## YInAl$_2$N$_4$ [No. 82], +1.5% equibiaxial strain in (001)
DFT-LDA results
average volume per atom: 12.9 Å^3/atom